* TiRu4Al3 [Fmmm]: BEEF-vdW (remark: doubtful: the average over energy may be far from the value at the Fermi level itself, and can even change the other way) density of states N(E) averaged over approximately E<sub>F</sub> ± 0.4 eV 0.686 states/eV per atom
* MoAu<sub>5</sub> [P2/m], ε<sub>biax</sub> = -0.8% in the (001) plane: EAM (force field) average volume per atom 17.1 Å^3/atom